Simulation summary

At the rev-vdW-DF2 level, Co at the coincidence interface of Ir(111) with two sheets of graphene (one solute atom per 0.83 nm², matched at 13:16 surface cells, rotated by 13.9°, graphene strained by -0.5% and -0.5%) (remark: the same calculation in r2SCAN missed its lab check; an idealized interface, with no sites tried inside the graphene) shows a Rice-Wang change in the work of separation per solute atom (negative if embrittling) (solute on the graphene fracture surface) of 4.22 eV. At the r2SCAN level, Nb impurity at the (11-23) symmetric tilt boundary with [1-100] tilt axis in hexagonal close-packed Ru (1 solute atom per 0.83 nm²) (remark: only its sign was checked against measurements; the host has moments that may be an artifact) shows a Rice-Wang change in the work of separation per solute atom (negative if embrittling) (solute left where the cleavage finds it) of 0.26 eV and a change in the work of separation per area (solute left where the cleavage finds it) of 0.05 J/m².